When K4Bi3 (Cmcm) is calculated with PET-OMat-S (machine-learned potential), the minimum optical phonon frequency ω_min at the Γ point (imaginary modes negative) is 18.33 cm⁻¹.
We ran PBE on Ca2CuBiO4 (P4/mmm) and found that its minimum optical phonon frequency ω_min at the Γ point (imaginary modes negative) is -187.6 cm⁻¹.
We ran PBE on Li₃NaH₄ (No. 47) (remark: doubtful) and found that its minimum optical phonon frequency ω_min at the Γ point (imaginary modes negative) is 158.8 cm⁻¹.
We ran PBE on MnFe3 (Pm-3m) (+1.5% biaxial strain in the (001) plane) (remark: doubtful) and found that its minimum optical phonon frequency ω_min at the Γ point (imaginary modes negative) is 137.7 cm⁻¹.
We ran PBEsol on AlScY₂O₆ (No. 187) (under 3 GPa) and found that its minimum optical phonon frequency ω_min at the Γ point (imaginary modes negative) is 102.6 cm⁻¹, its average high-frequency dielectric constant is 4.085, its n∞ (orientational average) is 2.021 and its ne − no is -0.020.
When Sr2MnSnO6 (P4/mmm) is calculated with CHGNet 0.3.0 (machine-learned potential) (remark: not the ground state), the minimum optical phonon frequency ω_min at the Γ point (imaginary modes negative) is -229.8 cm⁻¹.
We ran PET-MAD-S 1.6 (machine-learned potential) on MgH₂ (No. 136) (under 16 GPa) and found that its minimum optical phonon frequency ω_min at the Γ point (imaginary modes negative) is -353.3 cm⁻¹.
When Al₄ZnCdO₈ (No. 8) is calculated with SevenNet-0 (machine-learned potential), the minimum optical phonon frequency ω_min at the Γ point (imaginary modes negative) is 67.00 cm⁻¹.
We ran PET-MAD-S 1.6 (machine-learned potential) on B2 AlRu (No. 221) (ε_biax = +0.75% in the (111) plane) and found that its minimum optical phonon frequency ω_min at the Γ point (imaginary modes negative) is 308.0 cm⁻¹.
We ran GFN1-xTB (tight binding) on Ag₂ClI (No. 99) (remark: doubtful: it relaxed to a cell whose proportions differ from the given one's by over 8%) and found that its minimum optical phonon frequency ω_min at the Γ point (imaginary modes negative) is -27.71 cm⁻¹.
We ran SevenNet-0 (machine-learned potential) on ZrSiC₂ (No. 156) and found that its minimum optical phonon frequency ω_min at the Γ point (imaginary modes negative) is 55.70 cm⁻¹.
When GaBa₂PO₆ (No. 25) is calculated with PET-OMAD-S (machine-learned potential), the minimum optical phonon frequency ω_min at the Γ point (imaginary modes negative) is -493.1 cm⁻¹.
When elpasolite YLiCs₂Cl₆ is calculated with r2SCAN, the minimum optical phonon frequency ω_min at the Γ point (imaginary modes negative) is 49.88 cm⁻¹ and the average high-frequency dielectric constant is 2.808.
When demicheleite-(I) (BiSI) is calculated with PBE+D3(BJ), the minimum optical phonon frequency ω_min at the Γ point (imaginary modes negative) is 26.35 cm⁻¹, the average high-frequency dielectric constant is 10.41 and the n∞ (orientational average) is 3.226.
We ran PBEsol on AlInO₃ (No. 194) and found that its minimum optical phonon frequency ω_min at the Γ point (imaginary modes negative) is 91.03 cm⁻¹, its average high-frequency dielectric constant is 3.954, its n∞ (orientational average) is 1.988 and its ne − no is -0.051.
When SrSe (No. 225) (under +1.2% shear between [001] and [110]) is calculated with LDA, the minimum optical phonon frequency ω_min at the Γ point (imaginary modes negative) is 143.0 cm⁻¹, the average high-frequency dielectric constant is 5.565 and the n∞ (orientational average) is 2.359. In experiments on unstrained SrSe (Fm-3m), the refractive index is 2.22 (at 589 nm). In experiments on unstrained SrSe (rock salt (B1), Fm-3m), the electronic permittivity is 4.33.
When Na₂S (No. 194) is calculated with PBEsol (remark: doubtful), the minimum optical phonon frequency ω_min at the Γ point (imaginary modes negative) is -57.94 cm⁻¹.
We ran PBE on B20 CoGe (under 5 GPa) and found that its minimum optical phonon frequency ω_min at the Γ point (imaginary modes negative) is 140.8 cm⁻¹.
We ran PET-OMat-S (machine-learned potential) on silver subfluoride (Ag2F) (P-3m1) and found that its minimum optical phonon frequency ω_min at the Γ point (imaginary modes negative) is 76.74 cm⁻¹.
We ran PET-MAD-S 1.6+D3(BJ) (machine-learned potential) on tetragonal HfO₂ and found that its minimum optical phonon frequency ω_min at the Γ point (imaginary modes negative) is 63.18 cm⁻¹.
We ran PBE on PtRb₂C₂ (No. 164) and found that its minimum optical phonon frequency ω_min at the Γ point (imaginary modes negative) is 35.17 cm⁻¹.
When wurtzite CuCl (No. 186) (ε_biax = +0.5% in the (0001) plane) is calculated with PW91, the minimum optical phonon frequency ω_min at the Γ point (imaginary modes negative) is 43.40 cm⁻¹.
When Ge₂BiSb₃Te₈ (No. 8) is calculated with MACE-MPA-0 (machine-learned potential), the minimum optical phonon frequency ω_min at the Γ point (imaginary modes negative) is -58.50 cm⁻¹.
When Al₂TaTi (No. 47) (under 1.5 GPa) is calculated with PBEsol, the minimum optical phonon frequency ω_min at the Γ point (imaginary modes negative) is 91.16 cm⁻¹.